Compound & Symmetry & Case & Theory & Strain energy [meV atom⁻¹] & Tension-positive uniaxial stress [GPa] \\
\hline
rhombohedral AgLiF$_2$ & R$\bar{3}$m, #166 & uniaxial strain ∥ [1$\bar{1}$00]: -3%, transverse dimensions constant & MACE-MPA-0 (machine-learned potential) & 3.510 & -3.083 \\